Calculated properties

We ran r2SCAN on the recoil ejection of MgF4 from the surface of (100) surface of MgO, initially bare, where 8.5 O per nm² are each replaced by 2 F (kick along the outward normal to the group MgF4 as a whole with ligands that it shared with its neighbours, which has 1 Mg-O and 6 F-Mg bonds to the surface and whose Mg is outermost, 1.41 nm² cell at 0 K) and found that its d(Mg–O) for the bond to the surface before the kick is 2.04 Å, its mean fluorine-magnesium bond length to the surface before the kick is 1.99 Å, its mean magnesium-fluorine bond length within the group before the kick is 2.00 Å, its net Bader charge on the group before the kick is -1.75 e, its QTAIM charge of the kicked Mg atom prior to the kick is 1.71 e and its pre-recoil average Bader net charge of the magnesium atoms bonded to it is 1.70 e.